DFT results

| Crystal | Space group | Case | Method | Result |
|---|---|---|---|---|
| TiPdZn₂ | Pmmn, No. 59 | - | r2SCAN | formation energy -0.4 eV/atom |
| MgZrPtAg | F-43m | - | PET-OMAD-S (machine-learned potential) | volume 18 Å³/atom |
| Cs₂BaCd₂Se₄ | C2/m, No. 12 | +2.4% uniaxial strain along [100] | r2SCAN | lowest optical phonon at the zone centre (negative if imaginary) 34.03 cm⁻¹; mean electronic relative permittivity 4.482; long-wavelength refractive index (mean over directions) 2.117 |
| ordered CsNa₀.₅Li₀.₅Se | P-4m2, No. 115 | - | PBEsol | bulk modulus 21 GPa |
| MgSn₂ | R-3m, No. 166 | - | vdW-DF2 | lowest optical phonon at the zone centre (negative if imaginary) 100.3 cm⁻¹ |
| BaBiO₂I | I4mm, No. 107 | - | HSE06 | lowest optical phonon at the zone centre (negative if imaginary) 49.00 cm⁻¹ |
| AuAlSeS | P-1 | - | r2SCAN | theoretical band gap 1.0 eV |
| Hf₃SeS₅ | R3, No. 146 | - | optB88-vdW | hole mass (harmonic mean over directions) 0.695 m_e; shear modulus (Hill average) 27.72 GPa; Young's modulus (Hill average) 68.01 GPa; elastic constant C11 147.7 GPa; elastic constant C12 28.37 GPa |
| LiSbS | P2₁/m, No. 11 | - | r²SCAN+rVV10 | volume 23 Å³/atom |
| ordered Sr₂Mg₀.₅Cd₀.₅PAs | Pm, No. 6 | - | PBEsol | bulk modulus 44 GPa |
| HfMnRu₂ | P4/mmm, No. 123 | - | r2SCAN | volume 15 Å³/atom |
| In5N2PSbAs | Cm | - | MACE-MPA-0 (machine-learned potential) | highest zone-centre vibration of the computed cell 453.6 cm⁻¹; energy of mixing from In5N2PAs2 and In5N2PSb2 in the Imm2 structure 1.300 meV/atom |
| ordered Ba₀.₇₅Sr₀.₂₅O | Pm-3m, No. 221 | +4.5% shear strain between [110] and [001] | r2SCAN | lowest optical phonon at the zone centre (negative if imaginary) -85.25 cm⁻¹; mean electronic relative permittivity 3.807; long-wavelength refractive index (mean over directions) 1.951 |
| Sn₂HfSiO₈ | C2/m, No. 12 | - | r2SCAN | density 7.193 g/cm³; mean distance to the nearest neighbour 1.901 Å; lattice constant a 9.116 Å; lattice constant b 6.188 Å; lattice constant c 4.681 Å; β of the conventional cell 90.57 ° |
| Y₂NiGa | P4/mmm, No. 123 | - | HSE06 | density of states within about 0.2 eV of the Fermi level 0.413 states/eV per atom |
| MgHgO2 | R-3m | at 12 GPa | DD-r²SCANH | theoretical smallest direct gap 3.969 eV |